Computed values

Compound & Symmetry & Case & Method & Remark & Formation enthalpy [eV] \\
\hline
copper & I4/mmm, #139 & neutral native Cu interstitial, 27-atom supercell at -0.8% equibiaxial strain parallel to (001), pure elements as reservoirs & EAM (force field) & - & 4.19 \\
Sr$_2$SbCl & P3m1, #156 & neutral vacant Sb site, 36-atom supercell, referenced to the pure elements & WC & doubtful & 3.99 \\
NbMoAl$_{10}$ & R$\bar{3}$, #148 & neutral Al-on-Mo antisite, 48-atom supercell, referenced to the pure elements & MACE-MPA-0 (machine-learned potential) & - & 2.27 \\
epsilon-Ti2N & P42/mnm & neutral H interstitial, 24-atom cell, Ti-rich & SevenNet-l3i5 (machine-learned potential) & - & -0.08 \\